Calculated properties

compound, symmetry, system, functional, remark, midgap formation energy [eV], defect charge state q (EF at midgap) [e]
zinc-blende aluminum arsenide, F-43m, "C_{As}, chemical potentials referenced to the elemental phases", r²SCAN with HSE06 band edges, not checked against measurements, 2.01, -1
monoclinic ordered Ga0.125Al0.875N, Cm, "Ni_{Ga}, ordered compound, μi set to the pure elements", rev-vdW-DF2 with HSE06 band edges, not checked against measurements, 3.28, 0.00